Simulation summary

Compound  Space group  System  Functional  Remark  Density of states within about 0.4 eV of the Fermi level [states/eV per atom]
Cs2TcCl4I2  I4/mmm  -  PBEsol  -  0.854
Ca3Au4Zn7  P-1  neutral vacancy on the Zn sublattice (V(Zn)) (next to 4 Au, 4 Ca and 3 Zn), 28-atom supercell  rev-vdW-DF2  -  0.410
ScIr2NiB  P4/mmm  neutral B vacancy, 30-atom cell  PBEsol  -  0.524
Cu3AsTe4  I-42m  neutral As vacancy, 32-atom cell  PBEsol  -  0.551
Sc4C2SbP  P-6m2  As dopant on a Sb site (As(Sb)), 1 in every 4 substituted  r2SCAN-L  -  0.237
Heusler TiCu2Al  -  -  PBEsol  -  0.469
Mg2YPd3  P4/mmm  La substituting for Y, 1 in 4  PBEsol  -  0.449
hexagonal Sb2Te  P-3m1  S dopant on a Te site (S(Te)) (3-fold site), 1 in every 12 substituted  HSE06+D3(BJ)  doubtful  0.136